Al(C2H5)3 adsorbed on the I-precovered Al-terminated θ-CuAl2(001) surface (6.2 I atoms/nm²), 1.46 nm² cell; optB88-vdW//rev-vdW-DF2 (remark: the same calculation in rev-vdW-DF2 missed its lab check on clean surfaces); E_ad (negative = bound): -0.83 eV
AlH3(N(CH3)3) adsorbed on Al/Ni-terminated NiAl(110) precovered with 0.6 iPr-amd per nm², 1.64 nm² cell, iPr-amd: N,N'-diisopropylacetamidinate; RPBE//rev-vdW-DF2 (remark: the same calculation in rev-vdW-DF2 missed its lab check on clean surfaces); E_ad (negative = bound): -0.95 eV
AlH2(EtCp) adsorbed on Al/Ru-terminated RuAl(110); RPBE//rev-vdW-DF2 (remark: the same calculation in rev-vdW-DF2 missed its lab check; an adsorbate's ring lies on the surface, and has nearly left its metal); E_ad (negative = bound): -2.45 eV; formation energy referenced to solid Al and gas-phase CH4 and H2: 6.20 eV
BH3 adsorbed on Ir(211) precovered with 12.8 F per nm², 1.09 nm² cell; rev-vdW-DF2 (remark: this method missed its lab check on clean surfaces; the layer rearranges into a higher form than its reference, and a lower one may exist); E_ad (negative = bound): -2.04 eV